Computed values

crystal; space group; system; method; volume [A^3/atom]
SrCaSn2O6; Amm2; -; PBEsol+D3(BJ); 12.4
Sc3Ir2Sn3; P-62m; -; r2SCAN meta-GGA; 19.8
HfTiGe2O8; I-4; at 8 GPa; PET-OMat-S (machine-learned potential); 9.8
PdCuZn4; C2/m; -; HSE06 hybrid DFT; 14.0